Simulation summary

CsAuTe (Cmcm, #63) was studied in HSE06, where its calculated minimum direct band gap equals 2.704 eV.
stannite Cu<sub>2</sub>CdGeTe<sub>4</sub> (ε_[001] = -0.8%, uniaxial) was studied in PET-OMat-S+D3(BJ) (machine-learned potential) (remark: without LO-TO splitting), where its highest phonon wavenumber at q = 0 (without LO–TO splitting) equals 229 cm-1.
Within HSE06, InAl<sub>5</sub> (P4/mmm, #123) is found to have an average volume per atom of 18.1 Å³ per atom.
Within r2SCAN, Fe2P-type Pd<sub>2</sub>Ge ((0001) plane strained biaxially by -1%) is found to have a lowest optical phonon frequency at Γ (imaginary shown as negative) of 55.93 cm-1.
Cr<sub>3</sub>WCu<sub>4</sub>Al<sub>4</sub> (I4mm, #107) was studied in HSE06, where its calculated electronic band gap equals 0.00 eV.
Lu<sub>3</sub>AuO<sub>6</sub> (P-1, #2) was studied in HSE12, where its calculated minimum direct band gap equals 4.296 eV, its Hill-averaged shear modulus G<sub>H</sub> equals 78.41 GPa, its Young's modulus E in the Hill approximation equals 203.6 GPa, its isotropic Poisson ratio (VRH) equals 0.298, its polycrystalline P-wave velocity equals 5.083 km/s and its shear sound speed (polycrystalline) equals 2.726 km/s.
Within r2SCAN, SrO<sub>2</sub> (strontium peroxide) (Immm, #71) is found to have a lowest optical phonon frequency at Γ (imaginary shown as negative) of 187.0 cm-1.
Zn5S3Te2 (Imm2) was studied in r2SCAN, where its lowest optical phonon frequency at Γ (imaginary shown as negative) equals 51.65 cm-1, its average lattice thermal conductivity at 300 K equals 9.378 W m-1 K-1 and its directionally averaged lattice thermal conductivity at 300 K without isotope scattering equals 9.766 W m-1 K-1.
Nb4W (I4/m) was studied in HSE12 (remark: doubtful: the k-mesh, or the interpolation on it, may be too coarse; without LO-TO splitting), where its highest phonon wavenumber at q = 0 (without LO–TO splitting) equals 221 cm-1.
Within PBEsol, Ag<sub>2</sub>RuBr<sub>6</sub> (Fm-3m, #225) (remark: not the ground state) is found to have an average volume per atom of 25.5 Å³ per atom.
Within r2SCAN, Zn5SSe4 (I-4m2) is found to have a hole effective mass m<sub>h</sub>* harmonically averaged over directions of 0.304 mₑ.
Within vdW-DF-cx, PdO<sub>2</sub>F<sub>2</sub> (P-1, #2) is found to have an average volume per atom of 13.1 Å³ per atom.
CdZnSn<sub>2</sub>O<sub>6</sub> (R3, #146) (at the lattice parameters of CoZnSn<sub>2</sub>O<sub>6</sub>) was studied in HSE06, where its calculated electronic band gap equals 3.46 eV.
Within HSE06, Ca<sub>2</sub>Pd<sub>3</sub>Si (R-3m, #166) ((11-20) plane strained biaxially by -1%) is found to have an average volume per atom of 18.1 Å³ per atom.
MgZnS<sub>2</sub> (Pmc2<sub>1</sub>, #26) was studied in G0W0+BSE, where its refractive index at 589 nm including excitonic effects equals 2.235.
KNa<sub>2</sub>TlBrCl<sub>3</sub> (Pm, #6) ((001) plane strained biaxially by +1.5%) was studied in r2SCAN, where its average volume per atom equals 28.4 Å³ per atom.
CaZrN<sub>2</sub> (R-3m, #166) was studied in GLLB-SC, where its calculated electronic band gap equals 1.94 eV.
La3YB4S12 (Pm) was studied in r2SCAN, where its static k value equals 11.9.
Within r2SCAN, InGaTe<sub>2</sub> (P4/mmm, #123) is found to have an in-plane ρ<sub>0</sub> × λ (⊥ c) of 12.14 10⁻¹⁶ Ω m² and a ρλ along the c-axis of 20.02 10⁻¹⁶ Ω m².
Within r2SCAN, NbO (niobium monoxide) (Pm-3m, #221) (ε_[111] = +0.5%, uniaxial) is found to have a lowest optical phonon frequency at Γ (imaginary shown as negative) of 130.5 cm-1.
In3GaS6 (R3) was studied in PBEsol (remark: without LO-TO splitting), where its highest phonon wavenumber at q = 0 (without LO–TO splitting) equals 341 cm-1.
Sc<sub>2</sub>TiCo<sub>3</sub> (P2/m, #10) was studied in r2SCAN (remark: doubtful), where its calculated electronic band gap equals 0.00 eV.
MgLa<sub>2</sub>Y (P4mm, #99) (+1.6% equibiaxial strain in (001), other strain components zero) was studied in PBEsol, where its average DOS within approximately ±0.2 eV of the Fermi level equals 1.287 states/eV per atom, its average v<sub>F</sub> equals 2.808 10⁵ m/s, its E(ε) − E(0) equals 3.459 meV/atom and its average in-plane stress (tensile positive) equals 1.081 GPa.
ScAl3N4 (Amm2) was studied in PBEsol, where its lowest optical phonon frequency at Γ (imaginary shown as negative) equals 172.0 cm-1, its average lattice thermal conductivity at 300 K equals 80.15 W m-1 K-1 and its directionally averaged lattice thermal conductivity at 300 K without isotope scattering equals 80.21 W m-1 K-1.